First-principles data

Within rVV10, the point defect P_Se (next to 1 Ta and 2 W) in WNbTa2Se8 [#25] (1-in-16 replacement) is found to have a substitution energy of 1.04 eV. a NiMoTi4(1 1 0) slab [#123] (6.6 Å thick) was studied in WC, where its WF equals 3.90 eV. The point defect W_V in VTi4Ge3 [#15] (1-in-4 replacement) was studied in DFT (PBEsol), where its mean density of states in a window of roughly ±0.4 eV centred on EF equals 0.845 states/eV per atom. Within r2SCAN meta-GGA, the point defect Ge_As^{0} (5-fold site) in Ir4La2GeAs3 [#115] (30-site supercell) is found to have an average nearest-neighbor outward relaxation at the defect site of 0.015 angstrom and a largest displacement magnitude among host-lattice atoms of 0.022 angstrom. Within r²SCAN+D3(BJ)-ATM, a CdK2GeO4(1 0 0) slab [#82] (5.9 Å thick) is found to have an electron affinity of 1.82 eV. Within HSE06 hybrid DFT, half-Heusler IrNbGe is found to have a calculated max. energy gap near EF of 1.302 eV and a calculated energy gap between occupied and unoccupied states of 1.302 eV. VLi3S3Se [#160] was studied in r2SCAN meta-GGA (remark: doubtful: two programs disagree under PBEsol), where its mean atomic volume equals 26.6 Å³/atom. The (110) surface of Pt2Ni3Al5 [P4/mmm] (4.2 Å film) was studied in r2SCAN meta-GGA, where its surface energy equals 1.54 J m⁻². MgY5Sc4 [P4/mmm] was studied in HSE06 hybrid DFT, where its calculated band gap Eg equals 0.00 eV. a ScYAs(0 0 1) slab [#129] (15.5 Å thick) was studied in r2SCAN meta-GGA, where its mean density of states in a window of roughly ±0.2 eV centred on EF equals 0.875 states/eV per atom. Within r2SCAN meta-GGA, an Y2Ge3(0 0 1) slab [#71] (12.5 Å thick) is found to have a calculated band gap Eg of 0.00 eV. Within r2SCAN meta-GGA, a Ni2TiSi3(1 0 1) slab [#139] (3.7 Å thick) is found to have a surface energy of 1.97 J m⁻². Within DFT (PBEsol), Ti4SiC2S [P-6m2] is found to have a formation enthalpy of -1.14 eV atom⁻¹. Fr4Na3LiTe4 [I-42m] was studied in r2SCAN meta-GGA, where its directional harmonic mean hole mass ⟨1/mh*⟩⁻¹ equals 0.905 mₑ and its energy of mixing ΔE_mix (reference states: FrNaTe and FrLiTe, both in space group P4/nmm) equals 6.798 meV atom⁻¹. Within SCAN+rVV10, the point defect Ta_Nb (site 3 of 5) in SnVNb14 [#123] (1-in-28 replacement) (remark: doubtful: it includes the strain energy of another functional's geometry) is found to have a substitution energy of 0.05 eV. 21R-SiC [#160] was studied in r²SCAN0, where its calculated max. energy gap near EF equals 3.716 eV and its calculated energy gap between occupied and unoccupied states equals 3.716 eV. In experiments on it, the band gap is 2.86 eV (21R, 4.2 K, indirect, exciton gap (exciton binding energy not added)).